Formula	Symmetry	System	Theory	Remark	Normal Hall coefficient at 295 K (low field along a, negative for n-type conduction) [×10⁻¹⁰ m³/C]	Ordinary weak-field Hall coefficient at 295 K with the field along the c axis (negative for electron-like carriers) [×10⁻¹⁰ m³/C]	Orientationally averaged weak-field ordinary Hall coefficient at 295 K [×10⁻¹⁰ m³/C]
SrGa2H2	P-3m1, #164	r²SCAN geometry	PBEsol + Boltzmann transport with a constant mean free path	the same calculation in r2SCAN missed its lab check; the mean Hall coefficient's sign depends on the scattering that is assumed	-66.6	39.1	-31.4